Computed values

## wurtzite AlN with Er on 41.7% of the cation sites, stress-free, one quasi-random Al28Er20N48 cell
DFT (LDA) results
piezoelectrically stiffened longitudinal sound velocity along the c axis: 6.04 km/s

## wz-Al0.67Sc0.33N with a cation-site Y concentration of 16.7%, (0001) film, equibiaxial strain +2%, one SQS realization, cell contents Al24Sc16Y8N48
DFT (LDA) results
remark: not checked against measurements
piezoelectrically stiffened longitudinal sound velocity along the c axis: 7.59 km/s

## Zn and Ti co-doped wurtzite AlN (16.7% and 16.7% of cation sites, respectively), (0001) film, equibiaxial strain -1%, one SQS realization, cell contents Al32Zn8Ti8N48
DFT-PBEsol results
remark: not checked against measurements
piezoelectrically stiffened longitudinal sound velocity along the c axis: 9.05 km/s

## wurtzite GaN with Zn on 16.7% of the cation sites and Zr on 16.7% of the cation sites, (0001) film at -2% biaxial strain, one quasi-random Ga32Zn8Zr8N48 cell
DFT-PBEsol results
remark: not checked against measurements
piezoelectrically stiffened longitudinal sound velocity along the c axis: 7.07 km/s

## wz-ZnO with a cation-site Ca concentration of 8.33%, (0001) film, equibiaxial strain -3%, one SQS realization, cell contents Zn44Ca4O48
DFT (LDA) results
remark: not checked against measurements
piezoelectrically stiffened longitudinal sound velocity along the c axis: 7.00 km/s

## Mg and Si co-doped wurtzite AlN (8.33% and 8.33% of cation sites, respectively), (0001) film, equibiaxial strain 0%, one SQS realization, cell contents Al40Mg4Si4N48
r2SCAN+rVV10 results
remark: not checked against measurements
piezoelectrically stiffened longitudinal sound velocity along the c axis: 10.94 km/s

## wurtzite AlN with Ca on 25% of the cation sites and Ge on 25% of the cation sites, stress-free, one quasi-random Al24Ca12Ge12N48 cell
DFT-r2SCAN results
piezoelectrically stiffened longitudinal sound velocity along the c axis: 8.38 km/s

## Mg and Hf co-doped wurtzite Al0.67Sc0.33N (8.33% and 8.33% of cation sites, respectively), fully relaxed, single Al24Sc16Hf4Mg4N48 SQS
DFT-HSE06 results
piezoelectrically stiffened longitudinal sound velocity along the c axis: 7.40 km/s